Simulation summary

formula; case; theory; remark; result
bare monoclinic HfO2(-111); Si atom (bonded to 3 Cl and Si) of intact adsorbed Si2Cl6, coverage 0.76 per nm²; r²SCAN ΔSCF on r²SCAN+rVV10 geometries; "its lab check passed, but had no case like this; at best metastable, as a reacted form is lower"; BE(Si 2p3/2) relative to E_vac of the surface prior to adsorption (single-line experimental calibration) 107.61 eV
amorphous SiO2 with 4.1 OH per nm²; band of the Si-O stretch of OH bonded to Hf and Si (one mode per cell) at the reacting site before the step O-H* + O-HfI3* → (O)2HfI2* + HI (earlier: HfI4 binds at O-H and loses I as HI), 1.5 nm² cell; DFT (PBEsol); "such values missed their lab check in r2SCAN+rVV10; one small patch, and a learned potential made the glass"; ω_harm 841 1/cm